DFT results

r2SCAN run on monoclinic InB₃Sb₄ (space group #8) finished: density of states within about 0.2 eV of the Fermi level = 0.077 states/eV per atom
PBEsol run on ε-Cu₃Sn (space group #59), biaxially strained by +1.6% in the (001) plane finished: density of states within about 0.2 eV of the Fermi level = 0.262 states/eV per atom, energy relative to the unstrained cell = 3.278 meV/atom, mean in-plane stress, positive in tension = 2.242 GPa
HISS+SOC run on V4InC2Sb (space group P-6m2) finished: density of states within about 0.2 eV of the Fermi level = 0.358 states/eV per atom
rSCAN run on Sc2RhZn3 (space group R-3m) finished: density of states within about 0.2 eV of the Fermi level = 0.704 states/eV per atom
TM run on tetragonal Pd₂CuSn intermetallic (space group #139), biaxially strained by -1.5% in the (010) plane finished: density of states within about 0.2 eV of the Fermi level = 0.398 states/eV per atom, mean Fermi velocity = 7.579 10⁵ m/s, energy relative to the unstrained cell = 4.557 meV/atom, mean in-plane stress, positive in tension = -2.722 GPa
LDA (VWN) run on hexagonal BaLiSn intermetallic (space group #194) finished: density of states within about 0.2 eV of the Fermi level = 1.145 states/eV per atom
r2SCAN run on LaYCo (space group Immm), at 6 GPa (remark: doubtful: the average over energy may be far from the value at the Fermi level itself, and can even change the other way) finished: density of states within about 0.2 eV of the Fermi level = 0.809 states/eV per atom
PBEsol run on CsCl-type VRu finished: density of states within about 0.2 eV of the Fermi level = 1.584 states/eV per atom, mean Fermi velocity = 3.063 10⁵ m/s, shear modulus (Hill average) = 89.56 GPa, Young's modulus (Hill average) = 242.4 GPa, Poisson's ratio (Hill average) = 0.353, longitudinal speed of sound in a polycrystal = 6.403 km/s
revTPSS run on TiRuRhMg (space group F-43m) finished: density of states within about 0.2 eV of the Fermi level = 0.625 states/eV per atom, mean Fermi velocity = 4.763 10⁵ m/s
optB86b-vdW run on tetragonal IrNi₂ZnB (iridium nickel zinc boride) (space group #123) finished: density of states within about 0.2 eV of the Fermi level = 0.255 states/eV per atom
r²SCAN+SOC run on Ta4Nb3 (space group I4/mmm) finished: density of states within about 0.2 eV of the Fermi level = 1.400 states/eV per atom
PBEsol run on tetragonal TiNbCu intermetallic (space group #129) finished: density of states within about 0.2 eV of the Fermi level = 0.873 states/eV per atom, Drude plasma energy (mean over directions) = 5.146 eV, Drude plasma energy (in the basal plane) = 5.735 eV, Drude plasma energy (along c) = 3.698 eV, resistivity times mean free path, ρλ (mean over directions) = 7.964 10⁻¹⁶ Ω m², resistivity times mean free path, ρλ (in the basal plane) = 6.373 10⁻¹⁶ Ω m²
r²SCAN+rVV10 run on L12 Pt₃In (space group #221) finished: density of states within about 0.2 eV of the Fermi level = 0.728 states/eV per atom, mean Fermi velocity = 4.136 10⁵ m/s
HSE12s run on Sc2TiS4 (space group Cmmm) (remark: doubtful: a missing or small moment may come from starting with too little spin, or none) finished: density of states within about 0.2 eV of the Fermi level = 0.330 states/eV per atom
r²SCAN-L run on trigonal NbWSiC₃ (space group #156), biaxially strained by -0.8% in the (10-10) plane finished: density of states within about 0.2 eV of the Fermi level = 0.428 states/eV per atom, energy relative to the unstrained cell = 2.367 meV/atom, mean in-plane stress, positive in tension = -3.590 GPa
HSE06 run on Pt5Rh (space group P-62m) (remark: doubtful) finished: density of states within about 0.2 eV of the Fermi level = 0.818 states/eV per atom